Calculated properties

| formula | symmetry | method | remark | magnetic moment per atom [μB/atom] |
|---|---|---|---|---|
| ClGd2Ni2 | #187 | r2SCAN+rVV10 | the magnetic order is undecided | 2.99 |
| Mn3Nb6O11 | #164 | r2SCAN | - | 0.00 |
| F6NiV | #148 | r2SCAN | - | 0.00 |
| NbW5 | #65 | rev-vdW-DF2 | - | 0.00 |
| Pd2Ag2Al | I4/mmm | r2SCAN | - | 0.00 |
| AlS | #160 | HSE06 | - | 0.00 |
| YPaO4 | I41/amd | r2SCAN | - | 0.00 |
| Mn5Co6Ga | P-3m1 | r2SCAN | - | 0.00 |
| InS3Sn | #162 | r2SCAN+rVV10 | - | 0.00 |
| AuClS | #2 | rev-vdW-DF2 | - | 0.00 |
| K4O5Te | #79 | r2SCAN | - | 0.00 |
| BaSn(PO4)2 | C2/m | r2SCAN+rVV10 | - | 0.00 |